Within transition-state theory on optB88-vdW//r²SCAN+rVV10, the reaction O-H* + GaMe3 → O-GaMe2* + CH4 (GaMe3 = trimethylgallium) at a full inhibitor layer of aniline (bound by aniline + OH* → C6H6N* + H2O; 4.2 per nm²) on amorphous HfO2 with 6.7 OH per 100 Å² of surface (1.19 nm² supercell, gas pressure 10 Pa) (remark: not checked against measurements; one patch of a glass that a learned potential made; with estimated vibrations) is found to have a log10(net TOF / s⁻¹) at 150 °C, without competing reactions of -13.5, a log10(net TOF / s⁻¹) at 250 °C, without competing reactions of -11.7 and a log10(net TOF / s⁻¹) at 350 °C, without competing reactions of -10.4.